PBEsol+D3(BJ) gives a 2D sheet of In2SeS (P6_3mc) (1-layer slab) (remark: doubtful) an ionization potential (IP) of 6.3 eV.

r²SCAN predicts that the (100) surface of LiGaO2 (lithium gallate) (Pna2_1) (8.1 Å thick layer) has an ionization potential (IP) of 5.9 eV.

LDA+U predicts that a 2D sheet of GeTiO3 (R-3) (2 layers thick) has an ionization potential (IP) of 5.6 eV.

PBE+D3(BJ) predicts that a sheet of AlB3N4 has an ionization potential (IP) of 5.6 eV.

PBE predicts that antifluorite sodium selenide(110) surface (Fm-3m) (19.4 Å thick layer) has an ionization potential (IP) of 4.6 eV.

PBE+D4 predicts that the (010) surface of InAl2AsSb2 (Cm) (6.6 Å film) has an ionization potential (IP) of 4.9 eV.

PBE predicts that rhombohedral perovskite lanthanum gallate(11-20) surface (5.6 Å thick layer) has an ionization potential (IP) of 5.8 eV.

HSE06@PBE predicts that Zn2GeS4(101) surface (I-42m) (14.0 Å thick layer) has an ionization potential (IP) of 7.0 eV.

PBEsol predicts that a (110)-oriented slab of YScN2 (~10 Å slab cut parallel to {100} of the cubic parent structure, with In occupying the outermost Y sites) has an ionization potential (IP) of 4.3 eV.

PBEsol predicts that ScAlN2(010) surface (Pna2_1) (3.4 Å thick layer) has an ionization potential (IP) of 4.3 eV.

r2SCAN+rVV10 gives the (110) surface of AlN (F-43m) (9.3 Å film) an ionization potential (IP) of 5.9 eV. When AlN (P63mc) is measured, the ionisation energy is 9.5 eV (air-exposed epitaxial film, unchanged after sputter and anneal, synchrotron ARUPS).

PBEsol gives InGaAlP3(11-20) surface (P3m1) (7.9 Å thick layer) an ionization potential (IP) of 5.5 eV.

LDA gives Ga3Al2AsSb4(100) surface (Imm2) (8.6 Å thick layer) an ionization potential (IP) of 4.9 eV.

SCAN gives the (11-20) surface of w-BN (P63mc) (5.1 Å film) an ionization potential (IP) of 6.9 eV.

PW91 gives AlB2N3(100) surface (I-4m2) (4.1 Å thick layer) an ionization potential (IP) of 5.3 eV.

r²SCAN gives the (010) surface of YNbO4 (yttrium niobate) (P2/c) (10.8 Å thick layer) an ionization potential (IP) of 7.3 eV.